compound  symmetry  system  theory  remark  result  expt.
CSi2  P-3m1  +0.75% uniaxial strain along [11-20]  Tersoff (force field)  -  ΔE vs. the undeformed cell 0.660 meV/atom; σ (uniaxial, tension positive) 2.217 GPa  -
KLaZr2O6  Pmma  -0.75% biaxial strain in the (001) plane  DFT-PBE  -  calculated smallest direct gap 3.475 eV  -
SiNb2N3  P-3m1, #164  ε_biax = -3.6% in the (0001) plane  LAK  -  calculated electronic band gap 0.0 eV  -
In4PAsSb2  Ama2, #40  -  MACE-MPA-0 (machine-learned potential)  -  atomic volume 32 A^3/atom  -
FeCo3Pd2 intermetallic  P3m1, #156  -  DFT (LDA)  doubtful: it includes the strain energy of another functional's geometry  enthalpy of formation 0.1 eV/atom  -
Cd4HgSe2Te3  Imm2  -  PET-OMAD-S (machine-learned potential)  -  enthalpy of formation -0.4 eV/atom  -
PbSi4C3Ge2  I-4m2, #119  -  DFT-PBEsol  -  atomic volume 16 A^3/atom  -
calcium beryllium arsenide CaBe2As2  P-3m1, #164  under uniaxial strain of -2% in the [0001] direction  DFT (r2SCAN)  -  lowest optical phonon frequency at Γ (imaginary shown as negative) 96.92 cm⁻¹  -
niobium phosphide NbP  P-6m2, #187  constrained to the MoP lattice  AM05  -  density of electronic states g(E) within roughly 0.2 eV on either side of the Fermi level 0.283 states/eV per atom; mean Fermi speed 3.752 10⁵ m/s  -
BaSrPbZrO6  F-43m  -  DFT-PBE  doubtful: it includes the strain energy of another functional's geometry  enthalpy of formation -2.5 eV/atom  -
WTiO4  Pmn21  -  CHGNet 0.3.0 (machine-learned potential)  doubtful: it relaxed to a cell whose proportions differ from the given one's by over 8%  atomic volume 12 A^3/atom  -
hafnium tin oxide HfSn3O8  I-42m, #121  -  DFT (LDA)  -  CBM effective mass 0.23 mₑ  -
tungsten molybdenum telluride WMoTe4  P-6m2, #187  ε_biax = -1.5% in the (0001) plane  rev-vdW-DF2  -  a 3.482 Å; c lattice constant 14.20 Å; calculated density 8.801 g/cm^3; nearest-neighbor distance averaged over all atoms 2.725 Å; distance from tungsten to the closest atom in its first coordination shell 2.729 Å; first-shell W bond distance (max.) 2.729 Å  -
Co3Ir intermetallic  Pmm2, #25  ε_biax = +1% in the (001) plane  DFT-PBEsol  -  magnetic moment 1.3 μB per atom  -
Hg2Mg2S3Se  P3m1  -  DFT-PBE  -  enthalpy of formation -0.7 eV/atom  -
wurtzite MgTe  P63mc, #186  under uniaxial strain of +2.4% in the [0001] direction  PBE+D3  -  static dielectric constant κ 8  unstrained MgTe (β, wurtzite, P63mc): static permittivity 6.1